Simulation summary

gaseous SiF2(SH), name: difluoro(sulfanyl)silicon
functional: binary-encounter-Bethe (BEB) theory on Hartree-Fock orbitals with an ωB97M-V threshold
remark: not checked against measurements
total electron-impact ionization cross section at the peak: 7.86 Å²
E(σ_max) for electron-impact ionization: 82 eV

gaseous CrH2, name: chromium dihydride
functional: binary-encounter-Bethe (BEB) theory on Hartree-Fock orbitals with an ωB97M-V threshold
remark: not checked against measurements; its ionization threshold is unsure; Hartree-Fock's electronic state may differ from DFT's
total electron-impact ionization cross section at the peak: 5.32 Å²
E(σ_max) for electron-impact ionization: 60 eV

gaseous SiH2(OMe2), name: (dimethyl ether)dihydridosilicon
functional: binary-encounter-Bethe (BEB) theory on Hartree-Fock orbitals with an ωB97M-V threshold
remark: not checked against measurements
total electron-impact ionization cross section at the peak: 11.7 Å²
E(σ_max) for electron-impact ionization: 67 eV

gaseous AlH2Cl, name: chlorodihydridoaluminium
functional: binary-encounter-Bethe (BEB) theory on Hartree-Fock orbitals with an ωB97M-V threshold
remark: not checked against measurements
total electron-impact ionization cross section at the peak: 6.98 Å²
E(σ_max) for electron-impact ionization: 62 eV